Q: What does PBE+U give for RbCoSn3O8 (Cm)?
A: The formation enthalpy is -1.92 eV/atom.

Q: What does DFT-PBEsol give for TaVS₅ (No. 107)?
A: The formation enthalpy is -0.43 eV/atom.

Q: What does DFT-PBEsol give for KFeZr₂O₆ (No. 38) (remark: not the ground state)?
A: The formation enthalpy is -2.42 eV/atom.

Task: estimate the DFT-PBE result for TaHfWC₃ (No. 107).
Answer: formation enthalpy -0.49 eV/atom